Simulation summary

LiMnCoGe(331) surface (space group F$\bar{4}$3m, cubic) by r2SCAN meta-GGA → E$_{surf}$ 1.4 J m⁻²
NaRaP(10$\bar{1}$1) surface (space group P$\bar{6}$2m, hexagonal) by r2SCAN meta-GGA → E$_{surf}$ 0.5 J m⁻²
LuCo$_{4}$Ge$_{2}$(310) surface (space group P4$_{2}$/mnm, tetragonal) by r2SCAN meta-GGA → E$_{surf}$ 1.7 J m⁻²
MoMn4Fe3 (space group R-3m), (01-12) surface by r2SCAN meta-GGA → E$_{surf}$ 2.0 J m⁻²